Calculated properties

Compound & Space group & Theory & E_f [eV per atom] \\
\hline
AgCd2GaO4 & I-42m & DFT-r2SCAN & -1.25 \\
Gd12Al17Si3O45N3 & P1 & DFT-r2SCAN & -3.35 \\
Pb7BiTe8 & Fm-3m & DFT-r2SCAN & -0.42 \\
NbGaGe & Fdd2 & r2SCAN+rVV10 & -0.37 \\
NaLiCdSnS4 & P2/m & HSE06+D3 & -0.96 \\
NaMg6Hf11Cd3ZnB30 & P31m & DFT-r2SCAN & -0.67 \\
Ca9Pt6H & R-3 & DFT-r2SCAN & -0.89 \\
FePd4 & C2/m & DFT-r2SCAN & -0.10 \\
BaLu2Se4 & Cmcm & DFT-r2SCAN & -2.20 \\
Mg3Ti2H & Cmcm & DFT-r2SCAN & -0.05 \\
GdBiO3 & Ama2 & DFT-r2SCAN & -2.48 \\
Sn3Ta7O20 & C2/c & DFT-PBEsol & -2.55 \\
HfNbC2 & P4/nmm & DFT-PBEsol & -0.81 \\
W4SiTe8 & F-43m & r2SCAN+rVV10 & -0.01 \\
LiCuAl & P-3m1 & DFT-r2SCAN & -0.23 \\
BaSc8C4 & P21/m & DFT-r2SCAN & -0.48 \\